r²SCAN + transition-state theory run on H at an interstitial site in amorphous In-Ga-Zn oxide (In:Ga:Zn = 3:1:1 at. ratio), S4 (168-atom structural model) (remark: a learned potential made the glass; the activation energy is too high, to judge by measurements) finished: Arrhenius E_a of defect diffusivity D, charge +1, 100–400 °C = 1.22 eV, log10 D_0 (cm²/s), q = +1, 100–400 °C = -2.0